Calculated properties

At the transition-state theory on r2SCAN+rVV10 level, the reaction O-Ge(OEt)3* + NH3 → O-Ge(NH2)(OEt)2* + EtOH (co-reactant's ligand exchange; following O-H* + Ge(OEt)4 → O-Ge(OEt)3* + EtOH; the grafted Ge is bonded to one O of the surface) on (101)-oriented alpha-cristobalite SiO$_2$ with a silanol number of 4.9 OH/nm2 (all single silanols) (calculated in a cell of 1.63 square nanometers) (remark: this method missed its lab check on barriers; a higher saddle may lie on the way; the products lie above the transition state) shows a log10(k/s⁻¹) from the adsorbed state at 300 °C of 5.4 and a log10(k/s⁻¹) from the adsorbed state at 400 °C of 6.2.
According to transition-state theory on rev-vdW-DF2//r2SCAN+rVV10, the reaction W(CO)6 → W(CO)5* + CO (neutral ligand's displacement) on hydroxylated m-HfO$_2$($\bar{1}$11) (2.3 terminal OH nm⁻², 2.3 bridging OH nm⁻²) (cell cross-section 1.31 nm² parallel to the surface) (remark: not checked against measurements; a more strongly bound state lies off this path; the barrier may be largely the molecule's release from another site) has a log10(k/s⁻¹) from the adsorbed state at 100 °C of -5.1, a log10(k/s⁻¹) from the adsorbed state at 200 °C of -1.4, a log10(k/s⁻¹) from the adsorbed state at 300 °C of 1.1 and a log10(k/s⁻¹) from the adsorbed state at 400 °C of 2.8.
At the transition-state theory on r2SCAN+rVV10 level, the reaction O-H* + ZrCl4 → O-ZrCl3* + HCl (first ligand exchange) on hydroxylated α-Al2O3(0001), with 5.1 terminal OH and 5.1 bridging OH per nm² (1.37 nm² cell) (remark: this method missed its lab check on barriers; other bonds change too; the products lie above the transition state) shows a log10(k/s⁻¹) from the adsorbed state at 100 °C of -2.6, a log10(k/s⁻¹) from the adsorbed state at 200 °C of 0.4, a log10(k/s⁻¹) from the adsorbed state at 300 °C of 2.4 and a log10(k/s⁻¹) from the adsorbed state at 400 °C of 3.8.
According to transition-state theory on HSE06-D3(BJ)//r2SCAN+rVV10 with a CCSD(T) cluster correction, the reaction Si3H8(g) + H* → Si2H5* + SiH4(g) (exchange with a surface group; the molecule's Si atom gives one of its own H atoms to the leaving group, and takes the surface's) at a surface Si atom on H-covered Si(111) (1.15 nm² cell) (remark: not checked against measurements) has a log10(k/s⁻¹) from the adsorbed state at 800 °C of 3.7 and a log10(k/s⁻¹) from the adsorbed state at 1000 °C of 5.0.
At the transition-state theory on rev-vdW-DF2//r2SCAN+rVV10 level, the reaction Te (adatom) + As (top layer) → Te (top layer) + As (adatom) (an adatom's exchange into the top layer) on adsorbate-free AlAs(110) (cell cross-section 1.36 nm² parallel to the surface) (remark: not checked against measurements) shows a lg(k/s⁻¹) at 400 °C of 6.9, a lg(k/s⁻¹) at 550 °C of 7.9 and a lg(k/s⁻¹) at 700 °C of 8.7.
According to transition-state theory on r2SCAN+rVV10, the ligand transfer F* + BCl3 → Cl* + BFCl2, which hands Cl to a top La atom (originally bonded to 9 F; already with 2 Cl in place of as many F) on LaF3(0001) (1.33 nm² cell) (remark: this method missed its lab check on barriers; other bonds change too; the products lie above the transition state; the saddle may be that of another motion) has a log10(k/s⁻¹) from the adsorbed state at 150 °C of 9.1, a log10(k/s⁻¹) from the adsorbed state at 250 °C of 9.8 and a log10(k/s⁻¹) from the adsorbed state at 350 °C of 10.2.
At the transition-state theory on r2SCAN+rVV10 level, the reaction SnH2* → SnH* + H* (decomposition of an adsorbed fragment; the group's H moves to a surface Ge atom that is two bonds from its site) bridging the two atoms of one dimer (Ge and Ge) on otherwise clean Si(001)-2×1 with a top layer of Ge (calculated in a cell of 2.36 square nanometers) (remark: this method missed its lab check on barriers) shows a log₁₀[k(400 °C)/s⁻¹] for the barrier-crossing step of 9.1, a log₁₀[k(600 °C)/s⁻¹] for the barrier-crossing step of 9.8, a log₁₀[k(800 °C)/s⁻¹] for the barrier-crossing step of 10.3 and a log₁₀[k(1000 °C)/s⁻¹] for the barrier-crossing step of 10.7.
According to transition-state theory on r2SCAN+rVV10, the etch step *RuO + *F → RuOF(g) (the Ru is an adatom, and takes F from the terrace) on Ru(10$\bar{1}$0) with 4.4 F/nm² on the terrace (simulation cell with a 0.92 nm² cross-section parallel to the surface) (remark: not checked against measurements; its electronic state is in doubt; r2SCAN+rVV10's magnetism here may be an artefact; the products lie above the transition state; the saddle may be that of another motion) has a log10[k(25 °C)/s⁻¹] for crossing the barrier of 10.3, a log10[k(250 °C)/s⁻¹] for crossing the barrier of 11.4 and a log10[k(600 °C)/s⁻¹] for crossing the barrier of 12.0.